Relaxed structures from a DFT study of a free-standing (011) film of 8 cation layers cut from polar orthorhombic (Pca21) ZrO2; polar axis c, at -3% biaxial strain, with 1 × (OH⁻ added on the positive face and H⁺ added on the negative face) per 36 Å² cell

They can include metastable forms, forms that only their symmetry keeps from distorting, and reference structures, such as a clean host or a free molecule. Many lattices were held, and may come from another functional. Learned potentials proposed many of the starting structures, and made any amorphous part.

A film (2 H, 33 O and 16 Zr atoms), relaxed in r2SCAN+rVV10:
51
Lattice="5.115 0 0 0 6.9597 0 0 0 30.3" pbc="T T F"
H 0.144 6.049 7.005
O 5.009 6.662 7.694
O 3.93 1.795 9.513
Zr 0.121 0.213 9.555
O 1.345 1.869 9.555
O 0.911 5.239 9.975
O 3.439 4.35 10.122
Zr 0.054 3.393 10.159
Zr 2.699 1.732 11.16
O 3.854 6.862 11.199
O 1.256 0.262 11.537
Zr 2.396 5.357 11.464
O 1.584 3.393 11.859
O 4.388 2.611 11.95
Zr 4.923 0.061 13.15
O 3.803 5.092 13.11
O 1.26 5.437 13.414
O 3.107 0.941 13.535
Zr 0.164 3.613 13.516
O 0.644 1.624 14.12
O 3.869 3.376 15.03
Zr 2.741 5.26 15.025
Zr 2.409 1.792 15.241
O 1.334 3.7 15.317
O 4.521 6.303 15.289
O 1.918 6.828 15.954
O 3.768 1.634 16.879
Zr 4.935 3.471 16.954
Zr 0.14 0.067 17.062
O 3.194 4.625 17.133
O 1.213 1.922 17.163
O 0.661 5.104 17.745
O 3.905 6.84 18.704
Zr 2.712 1.751 18.754
Zr 2.41 5.253 18.899
O 1.349 0.159 19.013
O 4.427 2.94 19.023
O 1.84 3.365 19.584
Zr 4.954 6.925 20.548
O 3.734 5.129 20.597
O 3.254 1.187 20.785
Zr 0.092 3.541 20.927
O 1.206 5.382 20.901
O 0.725 1.6 21.348
Zr 2.661 5.163 22.418
Zr 2.407 1.761 22.49
O 3.853 3.335 22.506
O 4.46 6.444 22.642
O 1.406 3.595 22.753
H 0.159 6.563 23.174
O 1.968 6.9 23.295
